Relaxed structures from a DFT study of the reaction SiCl4* → SiCl3* + Cl* on Si-terminated C54-TiSi2(111) precovered with 5.9 I per nm²

They can include metastable forms and reference structures, such as a clean host or a free molecule. Learned potentials proposed many of the starting structures, and made any amorphous part.

A slab (I8Si48Ti24), relaxed in rev-vdW-DF2 with the first 30 atoms held:
80
Lattice="11.8869 0 0 -3.2621 11.4608 0 0 0 27.5" pbc="T T F"
Si 0.07 2.651 6
Si 6.014 2.651 6
Si 2.945 6.471 6
Si 8.889 6.471 6
Si -0.123 10.292 6
Si 5.82 10.292 6
Si 3.042 1.896 6.934
Si 8.986 1.896 6.934
Si -0.026 5.716 6.934
Si 5.917 5.716 6.934
Si 2.849 9.536 6.934
Si 8.792 9.536 6.934
Ti 5.072 0.384 7.256
Ti 11.016 0.384 7.256
Ti 2.004 4.204 7.256
Ti 7.947 4.204 7.256
Ti -1.065 8.024 7.256
Ti 4.879 8.024 7.256
Ti -0.968 3.448 8.19
Ti 4.975 3.448 8.19
Ti 1.907 7.269 8.19
Ti 7.85 7.269 8.19
Ti -1.162 11.089 8.19
Ti 4.782 11.089 8.19
Si 1.062 1.936 8.512
Si 7.005 1.936 8.512
Si 3.937 5.757 8.512
Si 9.88 5.757 8.512
Si 0.868 9.577 8.512
Si 6.812 9.577 8.512
Si 3.97 1.214 9.431
Si 9.942 1.223 9.444
Si 0.922 5.021 9.445
Si 6.848 5.035 9.428
Si -2.162 8.858 9.431
Si 3.788 8.855 9.441
Si 2.93 3.448 9.692
Si 8.823 3.471 9.717
Si -0.187 7.284 9.707
Si 5.795 7.274 9.726
Si 2.689 11.119 9.7
Si 8.677 11.1 9.714
Si -0.024 2.676 10.519
Si 2.871 6.542 10.543
Si 5.765 10.38 10.516
Si 5.927 2.656 10.634
Si 8.812 6.473 10.628
Si -0.21 10.307 10.632
Ti 1.978 1.138 11.089
Ti 7.974 1.168 11.069
Ti -1.029 4.974 11.109
Ti 4.863 4.956 11.083
Ti 1.833 8.813 11.081
Ti 7.739 8.772 11.094
Ti 10.922 0.412 11.935
Ti 1.895 4.214 11.853
Ti 4.976 0.384 11.959
Ti 7.828 4.195 11.982
Ti -1.153 8.025 11.97
Ti 4.775 8.026 11.984
Si 6.743 6.477 12.146
Si 3.841 2.659 12.154
Si 0.869 6.513 12.213
Si -2.27 10.303 12.158
Si 3.741 10.34 12.181
Si 9.816 2.682 12.254
Si 0.305 2.562 12.874
Si 3.238 6.114 12.884
Si 6.126 10.006 12.854
Si 5.863 3.11 13.233
Si 8.794 6.861 13.217
Si -0.229 10.746 13.229
I 6.33 0.028 14.527
I 9.042 3.705 14.609
I 0.143 7.612 14.57
I 4.28 7.519 14.812
I 7.21 11.294 14.812
I 5.166 3.608 15.644
I -0.802 11.407 15.631
I 8.218 7.382 15.658
